Calculated properties

rev-vdW-DF2 on r2SCAN+rVV10 geometries gives one Sr atom on free-standing pristine monolayer 1H-WS2 (remark: not checked against measurements; assumes that the spin changes freely) an E_b for penetration through the sheet, from the landing site of 7.84 eV.

HSE06+rVV10 on r2SCAN+rVV10 geometries predicts that a single Au adatom on suspended single-layer 1H-MoS2 containing one S vacancy in its upper face, at 2% biaxial tension (remark: not checked against measurements) has a penetration barrier from above, relative to the landing site of 5.04 eV and a through-sheet diffusion barrier from below, starting at the landing site of 2.88 eV.

RPBE on r2SCAN+rVV10 geometries predicts that one Ag atom on free-standing monolayer 1H-WS2 with O in place of one S of the upper face (remark: not checked against measurements) has a penetration barrier from above, relative to the landing site of 7.85 eV and a through-sheet diffusion barrier from below, starting at the landing site of 7.89 eV.

rev-vdW-DF2 gives Au single atom on pristine 1H-phase NbS2 monolayer, free-standing (remark: not checked against measurements) an E_b for penetration through the sheet, from the landing site of 2.90 eV.

HSE06+rVV10 on r2SCAN+rVV10 geometries predicts that single Mn atom on free-standing ML 1T-TiS2 with a top-bottom S vacancy pair at the shortest possible separation (remark: not checked against measurements; the empty opening is metastable) has an E_b for penetration through the sheet, from the landing site of 1.43 eV.

rev-vdW-DF2 on r2SCAN+rVV10 geometries predicts that one indium atom on an unsupported 1H-MoSe2 monolayer with a pair of selenium vacancies stacked directly above one another in the two faces (remark: not checked against measurements; the top is a crossing of two electronic states) has an E_b for penetration through the sheet, from the landing site of 2.69 eV.

RPBE on r2SCAN+rVV10 geometries gives single Ir atom on freestanding graphene with a H-terminated four-atom hole (one C and its three neighbours), one H on each of 6 rim atoms (remark: not checked against measurements; a trap on the path costs more to leave; leaving the opening costs more) an E_b for penetration through the sheet, from the landing site of 1.37 eV.

r2SCAN+rVV10 gives one Hf atom on a free-standing pristine PtS2 monolayer with the octahedral 1T structure (remark: not checked against measurements; a trap on the path costs more to leave) an E_b for penetration through the sheet, from the landing site of 0.46 eV.